* EuGaSi (P6_3/mmc): DFT-r2SCAN calculated energy band gap 0.0 eV
* K2Li3InTe4 (P4_2/nnm): HSEsol V/N 30 Å^3/atom
* LaOs2B2C (I4/mmm): DFT-PBE volumetric mass density 11.51 g/cc, decomposition energy (negative if stable) 164 meV atom⁻¹, energy of cohesion 7.10 eV atom⁻¹, DOS at the Fermi level 0.65 per eV per atom
* Cs3BAs2 (C2/c): DFT-HSE06 calculated minimum direct band gap 2.39 eV
* Na3LaAs2 (P-3m1): DFT-r2SCAN volumetric mass density 4.13 g/cc, decomposition energy (negative if stable) 57 meV atom⁻¹, energy of cohesion 3.07 eV atom⁻¹
* Al3O3N (R-3m): DFT-r2SCAN V/N 9 Å^3/atom
* PoTe (P3221): r2SCAN+rVV10 volumetric mass density 7.81 g/cc, decomposition energy (negative if stable) -3 meV atom⁻¹, energy of cohesion 2.50 eV atom⁻¹
* Li11BiO8 (P-1): a learned potential, on a structure that the potential relaxed and DFT didn't equilibrium volume V_0 from ML force field relaxation only (no DFT relaxation) 8.85 Å^3/atom, MLIP formation energy (MLIP-relaxed structure, no DFT relaxation) -1.924 eV atom⁻¹, energy relative to competing phases from a machine-learning potential, on a geometry optimized with the potential but not with DFT 25 meV atom⁻¹